First-principles data

With PET-OMat-S (machine-learned potential), we obtain for Zr5FeZn4 (P4/mmm, tetragonal) a formation energy of -0.26 eV per atom. Calculations on La3MnAlS7 (P63, hexagonal) with r2SCAN+rVV10 (remark: not the ground state; doubtful: it includes the strain energy of another functional's geometry) yield a formation energy of -2.15 eV per atom. With r2SCAN, we obtain for AgInTeSe (I212121, orthorhombic) a formation energy of -0.44 eV per atom. With MACE-MPA-0 (machine-learned potential), we obtain for Hf2TiNbN4 (I-4m2, tetragonal) a formation energy of -1.59 eV per atom. Calculations on Li2BaSiSTeSe2 (Cm, monoclinic) with PBEsol yield a formation energy of -1.17 eV per atom. Calculations on CaZnAsCl (R-3m, rhombohedral) with LDA yield a formation energy of -1.43 eV per atom. With PBEsol, we obtain for Hf4Mn (I4/m, tetragonal) a formation energy of -0.05 eV per atom. Calculations on Mg4Zr3TiO12 (P-1, triclinic) with HSE06 yield a formation energy of -3.11 eV per atom. Calculations on BaAl2S2Se2 (Cccm) with r2SCAN yield a formation energy of -1.64 eV per atom. Calculations on BaPd4B (Pnma, orthorhombic) with PBEsol yield a formation energy of -0.51 eV per atom. Calculations on Cr2AlC (R3m) with PET-OMat-S (machine-learned potential) yield a formation energy of -0.21 eV per atom. With PBEsol, we obtain for CoNi3Cu10 (C2, monoclinic) a formation energy of 0.06 eV per atom.